First-principles data

r²SCAN predicts that a Zr substitutional on Sc adjacent to an Al substitutional on Sc in C-type Sc<sub>2</sub>O<sub>3</sub> (charge +1, on the Sc site with 6 O at 2.12 Å and the Sc site with 6 O at 2.08 to 2.16 Å) has a Bader charge of one Sc atom 4.3 Å from the defect center of 2.07 e, a Bader charge of one Sc atom 4.5 Å from the defect center of 2.07 e and a Bader charge of one Sc atom 5.2 Å from the defect center of 2.08 e.
r²SCAN predicts that Sc diffusion by exchange with a vacancy in RuTi intermetallic (space group Pm-3m) (on Ti's site, paired with a vacancy of Ti) has a q<sub>Bader</sub>(Sc) at the transition state of 1.50 e, a m_Sc at the TS of 0 μ_B, a transition-state relaxation volume of 2.8 Å³, a closest Sc-Ru contact in the saddle-point configuration of 2.67 Å and a closest Sc-Ti contact in the saddle-point configuration of 3.06 Å.
r²SCAN gives the O vacancy adjacent to a Sc substitutional on Hf in baddeleyite-type HfO<sub>2</sub> (charge -1, on the O site with 4 Hf at 2.14 to 2.25 Å, atom: Sc with 6 O at 2.06 to 2.31 Å, part of the defect) (remark: the vacancy's electrons may be shared out unevenly) a ground-state Bader charge of Sc of 2.03 e.
r²SCAN gives an extra Sc atom in organosilicate glass (SiCOH) with one methyl group to each Si (charge +1, mean over cells) (remark: the glass is a bond-switching model; a saddle is unconfirmed; charge or spin leaves the guest in some cells) a QTAIM charge of Sc at the transition state of migration of 2.04 e, a M<sub>tot</sub> at the migration TS of 0.0 μ_B, a distance from Sc to its nearest atom at the transition state of migration of 1.80 Å and a glass strain energy at the top of the migration barrier of 10.75 eV.
r²SCAN gives a Sc substitutional on Ga adjacent to a S substitutional on N in wurtzite GaN (charge +1, atom: Sc with 4 N at 2.03 to 2.44 Å and 1 S at 2.48 Å, part of the defect) a ground-state Bader charge of Sc of 1.84 e.